DFT results

At the PBE0-D3(BJ) on r2SCAN+rVV10 geometries level, one CO2 molecule in CH2-bridged OSG (SiCOH) with CH2 at 25% of the bridging sites (modeled as Si32C16O48H32) (remark: not checked against measurements; the glass is a bond-switching model; in some cells a lower path may be missing) shows a 5-cell median of the bottleneck energy on the easiest permeation path through the glass, relative to the permeant in vacuum of 0.45 eV and a median diffusion barrier over 5 cells (highest point on the lowest-barrier path through the glass, relative to the lowest-energy site) of 0.85 eV.
At the LAK on r2SCAN geometries level, an O atom (bonded to 2 In, 1 Ga and 1 Zn; 3.62 Å from the defect) at interstitial H (charge +1; as a hydroxyl; nearest metals Zn at 2.5 Å, Ga at 2.7 Å, In at 2.8 Å, Zn at 2.9 Å and Zn at 3.0 Å) in a-InGaZnO4 at a low density of 5.53 g/cm³ (remark: such values missed their lab check; a learned potential made the glass) shows a ¹⁷O NMR quadrupolar coupling parameter C_Q of 3.33 MHz.
At the DFT (PBEsol) level, Hf0.5Zr0.5O2 (polar orthorhombic, Pca2_1) co-doped with Gd on 6.25% and Ce on 3.12% of cation sites, with charge-compensating vacancies on 1.56% of the O sublattice (σ = 0, single SQS configuration, Zr15Hf14Gd2CeO63) shows a mean strain-clamped static permittivity, electronic plus ionic of 25.3, an ε_11^S (static, a = long axis) of 22.0, an ε_22^S (static) of 27.0 and a κ along the polar axis c (static, fixed strain) of 27.0.
At the r2SCAN+rVV10 with PBEsol's Born charges and ε∞ level, Zr-substituted perovskite SrTiO3 (1 Zr on Ti sites per 8 formula units) (stress-free, space group R3, pseudocubic axes a ≤ b ≤ c, single domain at 0 K and fixed strain) (remark: this method missed its lab check; seems to include a switch that may be irreversible; the cell is polar, so this may be a frozen ferroelectric's response; omits the quantum motion that keeps real SrTiO3 non-polar) shows a c-axis relative permittivity between −1 and +1 MV/cm of 233, a ΔP_c at 1 MV/cm (E ∥ c, stiffer sense) of 6.37 μC/cm², a capacitive energy density on charging to 1 MV/cm along +c or −c, whichever is dielectrically stiffer of 2.88 J/cm³, a change in c-axis polarization on applying 1 MV/cm along c with the softer polarity of 34.77 μC/cm² and a volumetric energy density stored on charging to 1 MV/cm along c with the softer bias polarity of 3.77 J/cm³.
At the PBE0-D3(BJ)//ωB97X-D3(BJ) level, the electron-induced dipolar dissociation of gaseous ZrCl4(OH2) into Cl⁻ and ZrCl3(OH2)⁺ (remark: not checked against measurements) shows a 0 K thermochemical limit for the reaction of 7.59 eV.
According to PBEsol + non-self-consistent spin-orbit coupling on rescaled r2SCAN geometries, a free-standing 0.76 nm thick (10-10) film of TaN in P-6m2 (6 atomic layers, unlike faces with the top one Ta-terminated, 300 K, current along [1-210]) (remark: not checked against measurements) has a width-normalized ballistic conductance at ΔE_F = -0.2 eV of 6.32 G₀/nm, a width-normalized ballistic conductance at ΔE_F = -0.1 eV of 6.13 G₀/nm, a width-normalized ballistic conductance at ΔE_F = +0.1 eV of 6.38 G₀/nm and a width-normalized ballistic conductance at ΔE_F = +0.2 eV of 6.79 G₀/nm.
At the PBEsol + Boltzmann transport with a constant mean free path level, hexagonal Hf5Ge3 (hafnium germanide) in P63/mcm, hexagonal (r2SCAN-relaxed structure) (remark: not checked against measurements) shows a three-axis-averaged transverse orbital Δρ/ρ(0) at Bℓ = 100 T nm (ℓ the mean free path) of 2.3 %, a three-axis-averaged transverse orbital Δρ/ρ(0) at Bℓ = 1000 T nm (ℓ the mean free path) of 43 %, a longitudinal orbital magnetoresistance Δρ/ρ at Bℓ = 100 T nm, averaged over three axes of 1.0 % and a longitudinal orbital magnetoresistance Δρ/ρ at Bℓ = 1000 T nm, averaged over three axes of 16 %.
According to HSE06 hybrid DFT, a Mg substitutional on Ga (Mg_Ga) in β-gallium(III) oxide (at the Ga site with 6 O neighbors (average distance 2.00 Å), spin moment 2 μB in the +1 charge state and 1 μB in the 0 charge state, with the 0 charge state in a metastable structure) (remark: such values missed their lab check) has an effective vibrational energy ħΩ of the charge +1 state along the +1/0 configuration coordinate of 30 meV, a Franck–Condon energy E_FC in final charge state 0, from the ground-state geometry of initial charge state +1 of 1.12 eV, a HR factor, q = 0, starting at the q = +1 geometry of 26 and an effective vibrational energy ħΩ of the charge 0 state along the +1/0 configuration coordinate of 37 meV.
At the harmonic transition-state theory on r2SCAN+rVV10//rev-vdW-DF2 level, bond scission in CH2C(C)CHC* to give CH2CCHC* and a carbon adatom on Ru(0001) with a pre-existing oxygen adlayer of 9.8 atoms per nm² (1.02 nm² surface supercell) (remark: the same calculation in rev-vdW-DF2 missed its lab check on clean surfaces' barriers; the layer rearranges into a higher form than its reference, and a lower one may exist; the barrier may be too high, as the path starts above the reactants' lowest state) shows a log10 k_f(200 °C) in s⁻¹ of -8.5, a log10 k_f(300 °C) in s⁻¹ of -4.7, a log10 k_f(400 °C) in s⁻¹ of -2.1 and a base-10 logarithm of the per-site reverse rate constant in s⁻¹ at 300 °C and unit coverages of 3.1.
According to RPBE//r2SCAN+rVV10, the etch reaction Rh(s) + 2 HCl(g) + 2 CO(g) → RhCl2(CO)2(g) + H2(g) of bulk rhodium in Fm-3m (remark: only r2SCAN+rVV10 has a lab check's verdict) has an overall reaction energy per atom removed of -0.49 eV.
At the HSE06 ΔSCF on r2SCAN+rVV10 geometries level, an O atom (in a molecule with no bond to the surface; bonded to H and C; donating an H bond to O) of intact adsorbed tBuCOOH on α-cristobalite SiO2(101) with 4.9 single silanols per nm² (coverage 0.61 per nm²) (remark: its lab check passed, but had no case like this) shows an O 1s BE (vs. E_vac of the adsorbate-free surface, one-point calibration to experiment) of 539.38 eV and an O 1s binding energy shift relative to the substrate peak of 1.43 eV.
At the harmonic transition-state theory on r2SCAN+rVV10//rev-vdW-DF2 level, the surface reaction Nb(CH3)2* + H* → Nb(CH3)* + CH4* on the Si-terminated NbSi2(10-12) surface (remark: the same calculation in rev-vdW-DF2 missed its lab check on barriers; a bond is so stretched that an adsorbate may be little more than its pieces; the surface itself rearranges; the saddle is only one stage's, and another may be higher; the path may not begin at the reactant's pose; DFT didn't follow the whole path) shows a base-10 logarithm of the per-site forward rate constant in s⁻¹ at 200 °C and unit coverages of 2.5, a base-10 logarithm of the per-site forward rate constant in s⁻¹ at 300 °C and unit coverages of 4.4 and a base-10 logarithm of the per-site forward rate constant in s⁻¹ at 400 °C and unit coverages of 5.7.